Calculated properties

r²SCAN predicts that Ca4Pt3Ag (R-3m, #166) has a density of electronic states at ε_F of 0.22 per eV per atom.
r²SCAN predicts that RhGa5 (Cmcm, #63) has a volume per atom of 17.1 A^3/atom.
r²SCAN gives Ti4Zn2O (Fd-3m, #227) a distance between the nearest titanium and oxygen atoms of 2.15 Å and a distance between the nearest titanium and zinc atoms of 2.54 Å.
r²SCAN gives YNiZnGe2 (I-4m2, #119) an unscreened intraband plasma energy of 4.11 eV, a minimum unscreened plasma energy over polarizations of 3.56 eV, an energy of the lowest-lying plasmon of 15.81 eV, an interband transition threshold of 0.49 eV, a plasmonic quality factor −ε_1/ε_2 at 633 nm of 0.01 and a total solar absorptance of an opaque surface of 46 %.
r²SCAN gives La2CoNi3Si4 (P-4m2, #115) (remark: metallic, and in good metals electrons carry most of the heat) a Pugh's ratio B/G of 1.68, a longitudinal wave velocity of 5.87 km/s, a transverse speed of sound of 3.38 km/s, a Debye sound velocity v_D of 3.76 km/s, a Debye temperature θ_D of 441 K and a minimum phonon thermal conductivity of 1.1 W/mK.
r²SCAN+rVV10 predicts that magnesium indium telluride (I-4, #82) has a 16 component of the elastic stiffness tensor in Voigt notation of 0.4 GPa.
r²SCAN shifted to the HSE06 gap gives NaCa2AcO4 (I4/mmm, #139) a refractive index for 589 nm light polarised normal to the c axis of 1.87 and a refractive index n in the crystallographic c direction at λ = 589 nm of 1.88.
r²SCAN+rVV10 predicts that NSe2 (P1, #1) has a m_e* (DOS) of 1.8 m_e, a conduction band effective density of states N_c at 300 K of 5.9e+19 cm⁻³, a CB1–CB2 separation of 0.20 eV, a hole effective mass m_h* of 0.82 m_e, a m*_DOS,h of 1.2 m_e and an effective density of states at the valence band edge at 300 K of 3.2e+19 cm⁻³.
r²SCAN predicts that AgSc(SeO4)2 (C2/m) has a main component V_zz of the EFG tensor at Ag of -6.58 ×10²¹ V/m², an Ag quadrupolar asymmetry parameter η_Q of 0.51, a main component V_zz of the EFG tensor at Sc of -1.67 ×10²¹ V/m², a Sc quadrupolar asymmetry parameter η_Q of 0.84, a magnitude of C_Q(Sc) of 8.86 MHz and a max. NQR freq. (Sc) of 1.76 MHz.
r²SCAN predicts that Ag2HgRhF8 (P2/m, #10) has a magnitude of the Ag spin magnetic moment with spin-orbit coupling of 0.16 μB, a magnitude of the Rh spin magnetic moment with spin-orbit coupling of 0.31 μB and a total spin magnetization with SOC of 0.97 μB per formula unit.
r²SCAN predicts that La2Cu3InSn4 (P-4m2, #115) has an interband imaginary permittivity ε″ at 3 eV of 15 and an interband imaginary permittivity ε″ at 5 eV of 8.4.
r²SCAN gives Mg6InSn (P4/mmm) a theoretical band gap of 0.00 eV.
r²SCAN predicts that Bi2In3O8 (C2/m) has a plasma frequency ω_p of 1.50 eV, a Fermi-surface rms average of v_F of 1.96 ×10⁵ m/s, a ρλ of 45.2 ×10⁻¹⁶ Ω m², a plasma frequency along the direction where it is lowest of 1.27 eV, a Drude plasma energy (maximum over directions) of 1.79 eV and a resistivity × MFP along the best axis of 33.3 ×10⁻¹⁶ Ω m².
r²SCAN+rVV10 predicts that ammonium hexachloropalladate(IV) (P21/c, #14) has a m_e* (DOS) of 1.2 m_e, a conduction band effective density of states N_c at 300 K of 3.3e+19 cm⁻³, a CB1–CB2 separation of 0.00 eV, a hole effective mass m_h* of 2.1 m_e, a m*_DOS,h of 4.3 m_e and an effective density of states at the valence band edge at 300 K of 2.2e+20 cm⁻³.
r²SCAN predicts that Ba3Sr3In2Ga (P-62m, #189) has a magnitude of C_Q(Sr) of 38.5 MHz, a max. NQR freq. (Sr) of 6.42 MHz, a main component V_zz of the EFG tensor at In of 9.48 ×10²¹ V/m², an In quadrupolar asymmetry parameter η_Q of 0.00, a magnitude of C_Q(In) of 177 MHz and a max. NQR freq. (In) of 29.5 MHz.
r²SCAN shifted to the HSE06 gap predicts that BaNdCuO2(BO3) (P4bm) (remark: 4f levels left out) has an absorption threshold for vertical transitions at α = 1 μm⁻¹ of 3.65 eV, a theoretical E_onset − E_g of 0.81 eV, an absorption threshold for vertical transitions at α = 10 μm⁻¹ of 3.67 eV, a direct optical absorption coefficient α at λ = 589 nm of 0.00 per μm and a η_max of an ideal 0.5 μm thick solar cell (direct transitions only) of 0.5 %.